Simulation summary

At the BLYP level, rocksalt terbium(III) nitride shows an isotropic shear modulus of 113 GPa, an isotropic Young's modulus of 271 GPa, an isotropic Poisson's ratio of 0.198, an elastic constant C11 of 292 GPa, an elastic constant C12 of 78.2 GPa and an elastic constant C13 of 78.2 GPa.